Computed values

Formula; Space group; Method; Result
AuCu2PSe4; I-42m; r2SCAN meta-GGA; net magnetic moment μ 0.00 μ_B/atom
InGeSiP; Pmn2_1; r2SCAN+rVV10; "mass per unit volume 4.44 g/cm³; formation energy ΔEcp relative to the most competing phases 18 meV atom⁻¹; cohesive energy Ec 3.93 eV atom⁻¹"
Nb7Sr6O21; R-3; r2SCAN+rVV10, for the best-conducting or the mean polarisation; lowest plasmon energy for the most conductive or the average polarisation 2.06 eV
In8PbO8; Fm-3m; DFT (PBEsol); "rigidity modulus 12 GPa; elastic modulus 36 GPa"